B2Ti3Zr (space group P1, no. 1), P1-ordered, unlike-pair fraction 46% | HISS (remark: doubtful: it includes the strain energy of another functional's geometry) | energy relative to the Cm ordering 4.613 meV per atom
IrRu (space group P-3m1, no. 164), biaxial ε_∥ = -3%, (0001) plane | SCAN | average volume per atom 12.9 Å3/atom
C18H10Se4 (space group P-1, no. 2) | HSE06+D3(BJ) | calculated VBM–CBM gap 1.04 eV
Cr8Al (space group I4/mmm) | PBEsol | average volume per atom 11.4 Å3/atom
211 MAX phase AlCV2, biaxial ε_∥ = +0.75%, (10-10) plane | SevenNet-l3i5 (machine-learned potential) | ΔE vs. the undeformed cell 1.056 meV per atom | average in-plane stress (σ_xx + σ_yy)/2 (tensile > 0) 1.841 GPa
AgAlCuNi (space group Pmmm, no. 47) | PET-OMat-S (machine-learned potential) | bulk modulus B 135 GPa
S4Sn3Te4V (space group C2, no. 5) | PBEsol | heat of formation -0.33 eV atom⁻¹
NaTbSe2 (space group R-3m), -1.5% biaxial strain in the (11-20) plane | PBEsol | average volume per atom 24.6 Å3/atom
AgBr6MnSnTl (space group R3, no. 146) | MACE-MPA-0 (machine-learned potential) | heat of formation -0.83 eV atom⁻¹
C2Mg (space group P4_2/mnm, no. 136), biaxial ε_∥ = +1.6%, (001) plane | HSE06 | lattice parameter along the a axis 3.988 Å | cell parameter along the c axis 4.888 Å | density 2.064 g/cc | average nearest-neighbor distance 1.564 Å | smallest first-neighbour distance of magnesium 2.197 Å | longest Mg–neighbour distance in the first coordination sphere 2.197 Å [experiment: unstrained C2Mg (tetragonal, P42/mnm): a = 3.92, c = 5.02 Å, density 2.1 g/cm³]
Ba2AuNiSb2 (space group P-6m2) | GAM | average volume per atom 32.0 Å3/atom
Ti5Ga2N3 (space group R-3m), at 4 GPa | PBEsol | average volume per atom 11.8 Å3/atom
Pt10TaTi (space group C2/m, no. 12) | EAM (force field) | average volume per atom 15.4 Å3/atom
CoIrSi2V2 (space group P-4m2, no. 115), uniaxial [110] strain of +2% | HSE06 | calculated VBM–CBM gap 1.17 eV
AgCuGa2S3Te (space group Cm, no. 8) | r²SCAN | heat of formation -0.54 eV atom⁻¹
CuIr2Zr3 (space group P4/mmm, no. 123), at the lattice parameters of Zr3Co2Cu | LDA | calculated VBM–CBM gap 0.00 eV